Calculated properties

compound	space group	system	theory	remark	defect formation energy [eV]
PdMgSrSi2	I-4m2	neutral vacant palladium site (Va_Pd), supercell size: 25 atoms, reference: pure elements	GGA-PBEsol	-	2.3
HgZn3Se3Te	P3m1	neutral O interstitial, 32-atom cell, from the pure elements	GGA-PBEsol	-	0.0
Mg2GaGe	P21/m	neutral Ga interstitial, 32-atom cell, from the pure elements	LDA	doubtful: it includes the strain energy of another functional's geometry	1.2
Rb3Mn2Br7	I4/mmm	neutral Mn vacancy, 24-atom cell, from the pure elements	GGA-PBEsol	not the ground state	0.9
In3Ga4Sb7	P1	neutral In vacancy (site 2 of 3), 28-atom cell, from the pure elements	HSE	doubtful: it includes the strain energy of another functional's geometry	3.0
BaGeOsO6	P312	neutral interstitial germanium (Ge_i), supercell size: 27 atoms, reference: pure elements	MACE-MPA-0 (machine-learned potential)	-	-0.9
ordered AlTa0.5Nb0.5O4	Cm	neutral vacant aluminum site (Va_Al) (site 1 of 2), supercell size: 36 atoms, reference: pure elements	r²SCAN	-	13.7
TiMo2TaSi4	Pmm2	neutral Mo-on-Ti antisite, 32-atom cell, from the pure elements	optB88-vdW	doubtful: it includes the strain energy of another functional's geometry	1.0
ReOF2	-	neutral vacant fluorine site (Va_F) (site 2 of 2) in a sheet, supercell size: 32 atoms, reference: pure elements	SevenNet-0 (machine-learned potential)	-	3.1
SnZrScC	P-3m1	neutral vacant carbon site (Va_C) (next to 6 Zr), supercell size: 32 atoms, reference: pure elements	SOGGA	doubtful: it includes the strain energy of another functional's geometry	3.1
Au2LaGe2	P4/nmm	neutral oxygen interstitial defect (O_i), supercell size: 40 atoms, reference: pure elements	r²SCAN	-	-2.3
PbGa2Br6	R3	neutral copper interstitial defect (Cu_i), supercell size: 36 atoms, reference: pure elements	r2SCAN-L	doubtful: it includes the strain energy of another functional's geometry	2.3
CuScCaS2Te	Cmcm	neutral interstitial copper (Cu_i), supercell size: 36 atoms, reference: pure elements	SevenNet-0 (machine-learned potential)	-	0.5
Pd9Hf2Mg	P4/mmm	neutral vacant palladium site (Va_Pd) (site 4 of 4), supercell size: 24 atoms, reference: pure elements	GGA-PBEsol	-	1.9
InSc2F7	Cmmm	neutral interstitial fluorine (F_i), supercell size: 30 atoms, reference: pure elements	r²SCAN	-	-2.4
ordered In0.75Al0.25Sb	Amm2	neutral vacant indium site (Va_In) (site 2 of 2), supercell size: 32 atoms, reference: pure elements	r²SCAN	doubtful	2.8